Q: What does B3LYP-D4/C-PCM give for the third transition state in the aqueous cleavage of the Si-As bond of SiH2(OH)-AsH2 (a cluster model of arsenic-doped silicon) by F⁻ with NH4⁺ (3 further explicit waters, etchant at 1 mol/L, its parts already together, associative path; at this point: H transfer)?
A: The Si-As distance (bond to the leaving group) is 4.156 Å and the magnitude of the imaginary frequency is 1033 cm-1.